Calculations on neutral H in an interstitial position (H_i) in triclinic HfI4 (P-1, No. 2) (supercell size: 30 atoms) with LDA yield a computed largest E_g near the Fermi energy of 1.791 eV and a computed gap between the highest occupied and lowest unoccupied levels of 0.000 eV.
With PBEsol, we obtain for RbKMn2Cl6 (Cmmm) a cell volume per atom of 24.4 A^3/atom.